When an In atom (with a share of the trapped electrons; neighbours O at 2.07, 2.20, 2.33 and 2.39 Å; nearest metal In at 2.76 Å; 3.21 Å from the defect) at interstitial H (charge -1; as a hydroxyl; nearest metals In at 2.5 Å, In at 2.5 Å, In at 2.8 Å, Zn at 2.8 Å and In at 3.0 Å) in amorphous InGaZnO4 quenched at 270 K/ps is calculated with LAK ΔSCF on r2SCAN geometries (remark: not checked against measurements; a learned potential made the glass; metals trap two of the electrons, and in HSE06 such forms are almost never as stable as charge +1; without the cell's charged background, about 0.2 eV higher per unit of positive charge), the core-level In 3d binding-energy shift (relative to its element's mean in the defect-free film) is -0.32 eV.